Computed values

DFT-PBEsol predicts that Cs<sub>2</sub>CaCd<sub>2</sub>S<sub>4</sub> in C2/m has an average electron effective mass of 0.27 m0.

DFT-r2SCAN predicts that Sn<sub>4</sub>Cd<sub>4</sub>S<sub>4</sub>TeSe<sub>3</sub> in Fmm2 (remark: doubtful) has an average electron effective mass of 0.26 m0.

DFT-PBEsol gives Cs<sub>2</sub>InBr<sub>2</sub>Cl<sub>3</sub> in Fmm2 an average electron effective mass of 0.55 m0.

rev-vdW-DF2 predicts that a sheet of Sn2PtS6 in C2/m (1 layer) has an average electron effective mass of 0.76 m0.